Calculated properties

Compound & Case & Method & Remark & Result \\
\hline
InP (indium phosphide) & K$_{\mathrm{In}}$ center & r2SCAN+rVV10 & - & nearest-neighbour K–P distance, charge state 0 2.94 angstrom; K off-site displacement, q = 0 1.32 angstrom; nearest-neighbour K–P distance, charge state -1 2.79 angstrom; K off-site displacement, q = -1 1.05 angstrom; nearest-neighbour K–P distance, charge state -2 2.84 angstrom; K off-site displacement, q = -2 1.07 angstrom \\
bare Mo(110) & ordered monolayer of the phosphonic acid C11H25O4P (R-PO(OH)2 → RPO3H* + ½ H2, R = 11-hydroxyundecyl), 4.09 molecules per nm², 2 per cell & BEEF-vdW on rev-vdW-DF2 geometries & this kind of calculation missed its lab check; such changes were mostly too negative & work function shift ΔΦ on coating -1.78 eV \\
gas-phase reaction BiMe2(NCO) → BiMe2 + NCO & - & a collision-limit estimate on ωB97M(2)//PBE0-D3(BJ) & not checked against measurements & maximum possible log10 k∞ at 200 °C, k∞ in s⁻¹ -17.0; maximum possible log10 k∞ at 300 °C, k∞ in s⁻¹ -10.9; maximum possible log10 k∞ at 400 °C, k∞ in s⁻¹ -6.6 \\
an isolated pair of neutral Ti and Ba atoms & lowest electronic state found, relative to the separate atoms & scalar-relativistic r2SCAN & not checked against measurements & interatomic potential energy U(r) at r = 0.3 Å 7776.4 eV; interatomic potential energy U(r) at r = 0.35 Å 5258.9 eV; interatomic potential energy U(r) at r = 0.4 Å 3711.8 eV; interatomic potential energy U(r) at r = 0.45 Å 2699.5 eV; interatomic potential energy U(r) at r = 0.5 Å 1971.4 eV; interatomic potential energy U(r) at r = 0.6 Å 1077.4 eV \\